{"formula": "single P atom on a pristine freestanding 1H-MoS2 monolayer", "case": "where it lands", "xc": "r2SCAN+rVV10", "frozen-sheet ν̃_harm of the highest guest mode [cm⁻¹]": 388, "wavenumber of the guest's 2nd highest vibration in the harmonic approximation (sheet immobilised) [cm⁻¹]": 107}
{"formula": "one silicon atom on free-standing monolayer hexagonal BN with a 21.8° tilt boundary made of pentagons and heptagons, with B–B bonds", "case": "the relaxed defect's two sides differ, and one is called the upper, where it lands from above", "xc": "r2SCAN+rVV10", "frozen-sheet ν̃_harm of the highest guest mode [cm⁻¹]": 403, "wavenumber of the guest's 2nd highest vibration in the harmonic approximation (sheet immobilised) [cm⁻¹]": 278, "ω_harm of the guest (3rd highest mode, frozen sheet) [cm⁻¹]": 127}